First-principles data

1. Ag7Cu in Cmmm, no. 65, point defect V_{Cu}[0], 32-atom supercell: LDA density of states N(E) averaged over approximately EF ± 0.4 eV 0.260 states/eV per atom
2. RhPd2In6 (10-10) surface in P-3m1, no. 164, thickness t = 7.8 Å: MS1 (remark: doubtful) density of states N(E) averaged over approximately EF ± 0.2 eV 0.479 states/eV per atom
3. RuSn2 in I4/mcm, no. 140, point defect Os_{Ru}, 1 out of 8: mBEEF density of states N(E) averaged over approximately EF ± 0.4 eV 0.636 states/eV per atom
4. Hg2ZnTe3 (11-20) surface in P3m1, no. 156, thickness t = 6.7 Å: GGA-PBEsol surface energy γ 0.21 J m⁻²
5. ordered In2P0.5As0.5Bi in Amm2, no. 38: r²SCAN formation energy from the elements -0.16 eV per atom
6. YNi2Sb2, (100) film, thickness ≈ 9 Å, indices referred to the ordered cell, Fe substituted for the outermost Ni: GGA-PBEsol density of states N(E) averaged over approximately EF ± 0.2 eV 0.707 states/eV per atom, near-EF spin polarization -25.33 %, largest on-site spin moment 2.389 μB
7. ordered GaSe0.75S0.25 in Cm, no. 8: HISS theoretical E_gap 2.23 eV
8. RbAg2Cl3 (100) surface in Immm, no. 71, thickness t = 8.5 Å: HSE06 nearest-neighbor distance averaged over all atoms 2.659 Å, distance between the top and bottom atomic planes of the slab 6.867 Å, minimum distance between any two atoms 2.503 Å
9. Ca6Mg5Al (001) surface in Immm, no. 71, thickness t = 8.2 Å: HSE06 theoretical E_gap 0.00 eV
10. Li2ThBr6 in P-31m: rVV10 G_Hill 8.40 GPa, Young's modulus (Voigt–Reuss–Hill average) 21.72 GPa, elastic constant C11 36.76 GPa, elastic constant C12 13.12 GPa, elastic constant C13 8.70 GPa
11. LiCdPSe4 (100) surface in I-4, no. 82, thickness t = 15.4 Å: rVV10 electron affinity χ 4.00 eV
12. Hf2NbTe6, neutral Te vacancy (next to 3 Hf) in a sheet, 27-atom cell: GGA-PBEsol WF 4.75 eV
13. Sc5SiS5 in C2/m, (100) surface, 16.5 Å film: HSE06 theoretical E_gap 0.00 eV
14. VPd3 (0001) surface in P63/mmc, no. 194, thickness t = 4.4 Å: SevenNet-l3i5 (machine-learned potential) surface energy γ 1.05 J m⁻²
15. CaP4 in P21/c, no. 14, point defect V_{P}[0] (3-fold site), Ca-rich environment, 30 atoms per supercell: PBEsol+D3(BJ) (remark: doubtful: it includes the strain energy of another functional's geometry) formation energy E_f 1.42 eV
16. Co3Ni4Cu in P2/m, no. 10, point defect C_{i}[0], 32-atom supercell: HSE06 density of states N(E) averaged over approximately EF ± 0.4 eV 0.241 states/eV per atom, near-EF spin polarization -23.33 %, total spin magnetic moment of the cell 34.54 μB, largest on-site spin moment 2.107 μB